Computed values

YPt2Sn intermetallic (P6_3/mmc), (10-10) surface, slab thickness = 7.8 Å by hybrid DFT (HSE06) → workfunction 3.78 eV
LaZrCu intermetallic (Cmcm), (100) surface, slab thickness = 10.1 Å by DFT-PBEsol → workfunction 3.37 eV
Au3Ag2In (Pmmn), (100) surface, 4.8 Å film by WC → workfunction 4.71 eV
CaMg5Ga2 intermetallic (Immm), (100) surface, slab thickness = 10.1 Å by BEEF-vdW → workfunction 3.59 eV
BaAg2In2 (P4/nmm), (100) surface, 7.2 Å film by DFT (r2SCAN) (remark: doubtful: the cells may differ in a second way, such as a distortion that only some of them made, so their differences needn't come from the stated change) → workfunction 3.24 eV
TiIrPt intermetallic (P6_3/mmc), (11-20) surface, slab thickness = 8.7 Å by vdW-DF3-opt2 → workfunction 5.20 eV
Sc2BiSe (scandium bismuth selenide) (R-3m), (10-10) surface, slab thickness = 4.6 Å by r2SCAN+D3(BJ) (remark: doubtful) → workfunction 4.22 eV
ZrGaSe (zirconium gallium selenide) (P4/nmm), (100) surface, slab thickness = 5.5 Å by DFT (LDA) → workfunction 4.31 eV
Rb2CoF4 (I4/mmm), (001) surface, 13.7 Å film by BLYP → workfunction 2.09 eV
Sc2SeS (R3m), (11-20) surface, slab thickness = 9.1 Å by DFT (r2SCAN) → workfunction 3.22 eV
Sr2Ga2Ge (strontium gallium germanide) (C2/m), (010) surface, slab thickness = 8.4 Å by HISS → workfunction 3.36 eV
TaNbW2 (P4/mmm), (110) surface, 9.1 Å film by DFT-PBEsol → workfunction 4.76 eV
CoPdNi3 intermetallic (Cm), (010) surface, slab thickness = 6.4 Å by DFT (r2SCAN) → workfunction 4.41 eV
Ru3PtGa4 intermetallic (R-3m), (10-10) surface, slab thickness = 6.1 Å by vdW-DF2 → workfunction 4.61 eV
Pd8Zn2Sb (C2/m), (110) surface, 3.9 Å film by DFT-PBEsol → workfunction 4.82 eV
TiRh2Al3 intermetallic, thin (110)-oriented layer, ~8 Å thick, indexed on the ordered crystal's axes by DFT (r2SCAN) → workfunction 4.53 eV
CaPtSi (Pnma), (010) surface, 8.7 Å film by DFT (r2SCAN) → workfunction 3.44 eV
WTiO4 (I41md), (110) surface, 9.5 Å film by DFT (r2SCAN) → workfunction 4.71 eV
AuCu5 intermetallic (Cmmm), (100) surface, slab thickness = 9.2 Å by r2SCAN+SOC (remark: doubtful: the k-mesh, or the interpolation on it, may be too coarse) → workfunction 4.59 eV
WV2IrO8 (tungsten vanadium iridium oxide) (Imm2), (100) surface, slab thickness = 9.8 Å by hybrid DFT (HSE06) (remark: doubtful) → workfunction 5.66 eV
Sc4SiPS2 (I-4m2), (100) surface, slab thickness = 5.2 Å by HISS → workfunction 3.33 eV
Pt5Cu intermetallic (C2/m), (110) surface, slab thickness = 10.7 Å by optB88-vdW → workfunction 5.49 eV
Hf2AlB6 (P6/mmm), (10-10) surface, 18.5 Å film by DFT (LDA) → workfunction 4.57 eV
Sc2AsSb (P4/mmm), (110) surface, slab thickness = 14.0 Å by DFT-PBEsol → workfunction 4.45 eV
Zr2GaC (R3m), (11-20) surface, 4.9 Å film by r2SCAN+SOC → workfunction 3.30 eV
YRh2Sn (I4/mmm), (100) surface, 8.9 Å film by r2SCAN+SOC → workfunction 3.58 eV
WRu5 intermetallic (P-62m), (10-10) surface, slab thickness = 4.1 Å by HSE12s → workfunction 4.38 eV
Nb2WTiO8 (niobium tungsten titanium oxide) (Cmmm), (010) surface, slab thickness = 6.9 Å by DFT (r2SCAN) → workfunction 4.08 eV
Ca2LaIr intermetallic (Pnma), (110) surface, slab thickness = 8.9 Å by SCAN+rVV10 → workfunction 2.87 eV
NiB (Cmcm), (001) surface, 8.9 Å film by DFT (r2SCAN) → workfunction 5.21 eV
Ca3Ga4Al2 intermetallic (C2/m), (010) surface, slab thickness = 6.6 Å by DFT (LDA) → workfunction 3.77 eV
LaPtGe2 (lanthanum platinum germanide) (Cmcm), (001) surface, slab thickness = 11.0 Å by hybrid DFT (HSE06) → workfunction 3.88 eV